Calculated properties

formula	space group	case	functional	remark	result
W<sub>6</sub>Mo<sub>3</sub>Cr<sub>3</sub>C<sub>7</sub>N<sub>5</sub>	P1	+0.5% equibiaxial strain in (001)	DFT-r2SCAN	-	volume 10 Å³/atom
Fe<sub>2</sub>AlSi (iron aluminum silicide)	P4/mmm	-	DFT-PBEsol	-	bulk modulus 226 GPa
ordered Mo<sub>0.5</sub>W<sub>0.5</sub>O<sub>3</sub>	P4mm	-2.4% uniaxial deformation along [110]	DFT-r2SCAN	-	uniaxial stress, positive in tension -11.06 GPa
Ga<sub>4</sub>Al<sub>3</sub>NP<sub>6</sub>	R3m	-	MACE-MPA-0 (machine-learned potential)	-	bulk modulus 90 GPa
RbAlS<sub>2</sub> (rubidium aluminum sulfide)	Immm	-	DFT-PBEsol	-	formation energy -1.3 eV/atom
intermetallic Hf<sub>3</sub>RhCo<sub>2</sub>Al<sub>3</sub>	P-62m	-	r2SCAN+rVV10	-	volume 16 Å³/atom
C<sub>6</sub>H<sub>10</sub>O<sub>3</sub>	P3<sub>2</sub>	under 6 GPa	SCAN+rVV10	-	calculated smallest direct gap 4.755 eV
Ti<sub>2</sub>CoNiSi<sub>2</sub> (titanium cobalt nickel silicide)	R3m	-	DFT-HSE06	doubtful: the average over energy may be far from the value at the Fermi level itself, and can even change the other way	density of states within about 0.2 eV of the Fermi level 0.504 states/eV per atom
Mo4CoPt2Ni	Amm2	-	DFT-r2SCAN	-	density of states within about 0.2 eV of the Fermi level 0.970 states/eV per atom
AsNO	I2<sub>1</sub>2<sub>1</sub>2<sub>1</sub>	-	DFT-HSE06	-	bulk modulus 45 GPa
intermetallic Co<sub>5</sub>Al<sub>7</sub>	Amm2	-	DFT-PBEsol	-	volume 12 Å³/atom
intermetallic Ti<sub>2</sub>CuAl<sub>2</sub>	R3m	-2% uniaxial deformation along [0001]	PET-OMAD-S (machine-learned potential)	-	energy relative to the unstrained cell 3.473 meV/atom; uniaxial stress, positive in tension -3.558 GPa
Ir5CuAl4	P4/mmm	-	DFT-r2SCAN	-	formation energy -0.8 eV/atom
KNaSr2Cl6	R3	-1.6% biaxial strain in the (10-10) plane	mBJ	-	calculated band gap 8.1 eV
LaRh2O6	P-31m	-2.4% biaxial strain in the (10-10) plane	DFT-r2SCAN	-	density of states within about 0.2 eV of the Fermi level 0.300 states/eV per atom; spin polarisation near the Fermi level -66.81 %; largest spin moment on one atom 0.809 μB; energy relative to the unstrained cell 8.722 meV/atom; mean in-plane stress, positive in tension -4.116 GPa
ordered Hf<sub>0.5</sub>Ti<sub>0.5</sub>Au	C2/m	uniaxial ε_[100] = +3.6%, ε<sub>⊥</sub> = 0	PET-OMat-S (machine-learned potential)	-	energy relative to the unstrained cell 14.49 meV/atom; uniaxial stress, positive in tension 6.679 GPa
V2OF5	C2	-1.2% biaxial strain in the (001) plane	DFT-PBEsol	-	volume 13 Å³/atom
LaHfNO<sub>2</sub>	Pmma	under 5 GPa	DFT-r2SCAN	-	lattice constant a 5.873 Å; lattice constant b 3.941 Å; lattice constant c 5.897 Å; density 8.843 g/cm³; mean distance to the nearest neighbour 2.134 Å; shortest distance from N to its first shell of neighbours 2.037 Å
CoNi2Ge4	R-3m	-	DFT-PBEsol	-	volume 14 Å³/atom
Mg<sub>3</sub>Cd<sub>2</sub>HgTe<sub>6</sub> (magnesium cadmium mercury telluride)	Cm	uniaxial ε_[100] = +3%, ε<sub>⊥</sub> = 0	DFT-HSE06	-	calculated band gap 1.7 eV
intermetallic Ni<sub>5</sub>Ag<sub>3</sub>	Cmmm	-	DFT-HSE06	-	net magnetic moment 0.6 μB/atom
intermetallic V<sub>11</sub>Co	Immm	-2.4% uniaxial deformation along [001]	MEAM (force field)	-	energy relative to the unstrained cell 3.430 meV/atom; uniaxial stress, positive in tension -3.372 GPa
Bi<sub>4</sub>As<sub>2</sub>O<sub>3</sub>	P-3m1	-	SevenNet-l3i5+D3(BJ) (machine-learned potential)	without LO-TO splitting	highest zone-center phonon frequency 334 cm-1
BaMnOsO6	P312	-4.5% biaxial strain in the (0001) plane	DFT-r2SCAN	-	largest spin moment on one atom 2.793 μB; energy relative to the unstrained cell 47.34 meV/atom; mean in-plane stress, positive in tension -11.75 GPa